{"compound": "orthorhombic C1 Hf1 N2 Nb2", "space_group": "Immm", "system": "(001) surface plane, film thickness 9.4 Å", "method": "PBEsol", "⟨d_NN⟩ [angstrom]": 2.141, "vertical distance between the film's topmost and bottommost nuclei [angstrom]": 7.752, "minimum distance between any two atoms [angstrom]": 2.064}